First-principles data

elemental silicon (Si), F-O pair (F$_\text{i}$–O$_\text{i}$), charge 0, spin 1/2, about Cs symmetry, nucleus: Si with 4 Si at 2.31 to 2.36 Å, 2.31 Å from the atom with the most spin, mean of 2 alike; PBEsol on HSE06 geometries (remark: this charge is never the stable one); spin-up minus spin-down electron count in the atom's Voronoi cell: 0.024 electrons
m-hafnium dioxide, F-F pair (F$_\text{O}$–F$_\text{i}$), charge +1, spin 1/2, on the O site with 3 Hf at a mean 2.08 Å, about C1 symmetry, nucleus: Hf with 7 O at 2.06 to 2.20 Å, 2.16 Å from the atom with the most spin; DD-PBE0 on HSE06 geometries (remark: a lower, rearranged state exists); spin-up minus spin-down electron count in the atom's Voronoi cell: -0.015 electrons
α-quartz silicon dioxide, Al-As pair (AlSi–AsSi), charge +1, spin 1/2, about C1 symmetry, nucleus: Si with 4 O at 1.59 to 1.68 Å, 1.68 Å from the atom with the most spin; HSE (remark: HSE06, which gave the structure, may spread the hole too far); spin-up minus spin-down electron count in the atom's Voronoi cell: -0.011 electrons; s-projected spin magnetization within the atom's PAW sphere: -0.003 electrons; site-projected net spin of p character (PAW sphere): -0.009 electrons; integrated d spin density inside the atomic PAW sphere: -0.002 electrons
4H-carborundum, F-vacancy pair (FC–VC), 4H polytype, charge +2, spin 1/2, on the quasi-cubic site of C and the quasi-cubic site of C, about C1 symmetry, nucleus: Si with 2 C at 2.01 to 2.04 Å and 3 Si at 2.35 to 2.65 Å, 2.65 Å from the atom with the most spin; DD-PBE0 on HSE06 geometries; spin-up minus spin-down electron count in the atom's Voronoi cell: 0.104 electrons
β-Si3N4 (space group P63/m), C on Si's site, charge -3, spin 1/2, about C1 symmetry, nucleus: Si with 4 N at 1.71 to 2.13 Å and 1 C at 1.94 Å, 1.94 Å from the atom with the most spin; HSE (remark: this charge is never the stable one); spin-up minus spin-down electron count in the atom's Voronoi cell: -0.004 electrons; s-projected spin magnetization within the atom's PAW sphere: -0.003 electrons; site-projected net spin of p character (PAW sphere): -0.008 electrons; integrated d spin density inside the atomic PAW sphere: 0.001 electrons
tetragonal hafnium orthosilicate (HfSiO$_4$) (space group I4$_1$/amd), B replacing Si (BSi), charge +1, spin 1, about C2v symmetry, nucleus: Hf with 8 O at 2.07 to 2.46 Å, 2.46 Å from the atom with the most spin; r2SCAN on HSE06 geometries (remark: a lower, rearranged state exists); spin-up minus spin-down electron count in the atom's Voronoi cell: -0.015 electrons